Within detailed balance with unit sticking on optB88-vdW//rev-vdW-DF2, Ru(C6H6)(chd) adsorbed on Ru(10-15) (chd: 1,3-cyclohexadiene) (remark: the same calculation in rev-vdW-DF2 missed its lab check on binding energies; some starts fell apart, so it may be short-lived) is found to have a log10(k_des/s⁻¹) at 200 °C of -22.8, a log10(k_des/s⁻¹) at 300 °C of -15.6 and a log10(k_des/s⁻¹) at 400 °C of -10.6. Within detailed balance with unit sticking on r2SCAN+rVV10//rev-vdW-DF2, Al(C2H5)F2* on Al/Rh-terminated RhAl(110) (remark: the same calculation in rev-vdW-DF2 missed its lab check on binding energies) is found to have a log10(k_des/s⁻¹) at 200 °C of -4.7, a log10(k_des/s⁻¹) at 300 °C of -0.7 and a log10(k_des/s⁻¹) at 400 °C of 2.0. SiI3OH on tetragonal MoSi2(112) with Si termination was studied in detailed balance with unit sticking on rev-vdW-DF2 (remark: this method missed its lab check on binding energies), where its log10(k_des/s⁻¹) at 200 °C equals 9.9, its log10(k_des/s⁻¹) at 300 °C equals 11.3 and its log10(k_des/s⁻¹) at 400 °C equals 12.2. Within detailed balance with unit sticking on r2SCAN+rVV10//rev-vdW-DF2, cyclo-C(CHCH3)CHCHCHCH_ads at the Rh(111) surface (remark: the same calculation in rev-vdW-DF2 missed its lab check on binding energies; the slab's lower magnetic state isn't used) is found to have a log10(k_des/s⁻¹) at 200 °C of -24.9, a log10(k_des/s⁻¹) at 300 °C of -17.2 and a log10(k_des/s⁻¹) at 400 °C of -11.8.